- Mo4Al3 (I4/mmm), neutral Mo vacancy (VMo) (next to 5 Al and 9 Mo), supercell of 35 atoms, under aluminum-rich conditions: PBEsol formation enthalpy 1.80 eV
- GaSI (Pmn21), neutral I vacancy, 36-atom cell, from the pure elements: rVV10 formation enthalpy 1.67 eV
- MgYSc2O (P4/mmm), neutral O vacancy (VO), relative to the pure elements, supercell of 30 atoms: r2SCAN formation enthalpy 7.00 eV
- InAl4P4As (Imm2), neutral P vacancy (VP) (site 2 of 4), relative to the pure elements, supercell of 30 atoms: LDA (remark: doubtful: it includes the strain energy of another functional's geometry) formation enthalpy 4.35 eV
- PtCu3Al3 (R3m), neutral Al vacancy (next to 6 Al and 6 Cu), 28-atom cell, from the pure elements: PET-OMat-S (machine-learned potential) formation enthalpy 1.40 eV
- Y3Fe4Ga4 (I-42m), neutral Ga-on-Fe antisite, 33-atom cell, from the pure elements: MACE-MPA-0 (machine-learned potential) formation enthalpy -0.27 eV
- In4Al2P3As3 (R3), neutral P vacancy (VP), relative to the pure elements, supercell of 24 atoms: HSE06 (remark: doubtful: it includes the strain energy of another functional's geometry) formation enthalpy 3.55 eV
- Cd6HgTe7 (R3m), neutral Te vacancy (VTe) (site 3 of 7), relative to the pure elements, supercell of 42 atoms: PBEsol formation enthalpy 2.54 eV
- MgMn2Pd5 (I4/mmm), neutral Pd vacancy (VPd) (next to 2 Mg, 4 Mn and 6 Pd), relative to the pure elements, supercell of 32 atoms: PBEsol formation enthalpy 1.93 eV
- AgSn2InTe4 (P2/m), neutral Ag self-interstitial (Ag_{i}), relative to the pure elements, supercell of 32 atoms: PBEsol formation enthalpy 0.98 eV
- Zr4PtSi (P4/mcc), neutral Pt self-interstitial (Pt_{i}), relative to the pure elements, supercell of 24 atoms: r2SCAN+rVV10+SOC formation enthalpy 1.79 eV
- SrMg6Zn4 (P-6m2), neutral Mg self-interstitial (Mg_{i}), relative to the pure elements, supercell of 33 atoms: TM (remark: doubtful: it includes the strain energy of another functional's geometry) formation enthalpy 1.57 eV
- LaPt4Zn6 (P-6m2), neutral Zn vacancy (VZn) (12-fold site), relative to the pure elements, supercell of 33 atoms: HSE06 (remark: doubtful: it includes the strain energy of another functional's geometry) formation enthalpy 1.70 eV
- BaNi2SnSb (P4/nmm), neutral Ba vacancy, 30-atom cell, from the pure elements: HSE06 (remark: doubtful: it includes the strain energy of another functional's geometry) formation enthalpy 3.74 eV
- Ir3In7 (Im-3m), neutral In self-interstitial (In_{i}), supercell of 40 atoms, under iridium-rich conditions: MACE-MPA-0 (machine-learned potential) formation enthalpy 2.45 eV
- Ti5TaIr2 (P-4m2), neutral Ir antisite on the Ti site (IrTi) (site 1 of 2), relative to the pure elements, supercell of 32 atoms: MS-PBEl (remark: doubtful: it includes the strain energy of another functional's geometry) formation enthalpy -1.11 eV